Computed values

Calculations on interstitial nitrogen just below the aluminum-terminated (100) surface of NiAl (N in its lowest-energy position at 2.15–4.3 Å depth, 1.5 atoms nm⁻²) with r2SCAN+rVV10 on rescaled rev-vdW-DF2 geometries (remark: the same calculation in rev-vdW-DF2 missed its lab check on pure metals) yield an E_rel with respect to N_ads of 3.01 eV.
With rev-vdW-DF2, we obtain for subsurface interstitial N under the Mo/Si-terminated tetragonal MoSi2(110) surface (the most weakly bound atom of an adsorbed layer of 9.3 N atoms/nm² (5 per cell), with the others left on the surface, most stable site up to 2.15 Å deep) (remark: this method missed its lab check on pure metals; the layer reconstructs the surface, and other reconstructions may be lower; a whole plane shifted sideways, so it may depend on the slab's size; reference state: metastable, as a structure with another adatom moved lies lower) an E_rel with respect to N_ads of -0.80 eV.
Calculations on subsurface interstitial N under the Cu(111) surface (the most weakly bound atom of an adsorbed layer of 9.9 N atoms/nm² (5 per cell), with the others left on the surface, most stable site up to 2.15 Å deep) with BEEF-vdW on rescaled rev-vdW-DF2 geometries (remark: the same calculation in rev-vdW-DF2 missed its lab check on pure metals; the layer reconstructs the surface, and other reconstructions may be lower; metastable, as a structure with a displaced host atom lies over 1 eV lower; reference state: metastable, as a structure with two adatoms bonded lies lower) yield an E_rel with respect to N_ads of -0.89 eV.